Simulation summary

1. thermal atomic layer deposition of ruthenium from Ru(2,4-dimethylpentadienyl)2 and NH3 on the Ru(10-15) surface, doses: 10 Pa for 2 s then 100 Pa for 10 s, with 5 s purges, dmpd: 2,4-dimethylpentadienyl: a mean-field microkinetic model on optB88-vdW//rev-vdW-DF2 (worse than guessing on published processes) (remark: this model missed its lab check; every site acts as a step edge in the model; the precursor already loosens a ligand as it lands; the model has no sink for the precursor's carbon, so any that stays limits growth; no growth of Ru, with solid C favoured; that may be false, as this functional puts deposition too far uphill) net Ru growth per cycle at 100 °C 0.00 atoms/nm², net Ru growth per cycle at 200 °C 0.00 atoms/nm², net Ru growth per cycle at 300 °C 0.00 atoms/nm², net Ru growth per cycle at 400 °C 0.019 atoms/nm²